Simulation summary

With r2SCAN meta-GGA, we obtain for a nanosheet of Pt3MnO8 an ionization potential of 7.47 eV.
Calculations on Pd20Ag3Au [I4/mmm] with HSE06 hybrid DFT (remark: doubtful: it includes the strain energy of another functional's geometry) yield an energy of mixing from Pd5Au and Pd5Ag in the P4/mmm structure of -2.543 meV/atom.
Calculations on AlRuCa2O6 [Fm-3m, #225] with HSE06 hybrid DFT (remark: not the ground state) yield a density of 4.683 g/cm³, a mean distance to the nearest neighbour of 2.034 Å, a lattice constant a of 7.557 Å and a mean distance from Ca to its 12 nearest neighbours of 2.672 Å.
Calculations on Cd_{Mg} in Mg6Si2N [Fm-3m, #225] (1 in 48) with optPBE-vdW yield a density of states within about 0.4 eV of the Fermi level of 0.349 states/eV per atom.
With r2SCAN meta-GGA, we obtain for the (110) surface of Ru3TaSi2 [P4/mmm, #123] (8.2 Å film) a mean distance to the nearest neighbour of 2.517 Å, a distance between the film's outermost nuclei of 6.330 Å and a shortest distance between two atoms of 2.434 Å.
With DFT (PBEsol), we obtain for Ge_{Sb} (site 2 of 4) in a sheet of ordered Sb2Se1.5Te1.5 (1 in 8) a calculated widest gap near the Fermi level of 0.514 eV and a calculated gap between filled and empty levels of 0.000 eV.
Calculations on Hg substituting for In in a sheet of InSbO3 (1 in 6) with WC yield a work function of 5.30 eV.
Calculations on neutral Vac_{Nb} (site 2 of 2) in Nb3Ti4N7 [C2/m, #12] (42-atom cell) with DFT (PBEsol) yield a density of states within about 0.4 eV of the Fermi level of 0.369 states/eV per atom.
Calculations on the (0001) surface of Ni2Co [P-3m1, #164] (18.0 Å film) with PBEsol+SOC yield a surface energy of 2.20 J/m².
Calculations on the (110) surface of Zn2ZrMg [Fm-3m, #225] (16.1 Å film) with r²SCAN+D3(BJ) yield a surface energy of 1.57 J/m².
Calculations on Pt substituting for Cu in TiNiCuZn [F-43m] (1 in 8) with DFT (PBEsol) yield a substitution energy of -1.37 eV.
With PBEsol+DMFT, we obtain for the (001) surface of SnRh8 [I4/mmm, #139] (3.8 Å film) a calculated band gap of 0.00 eV.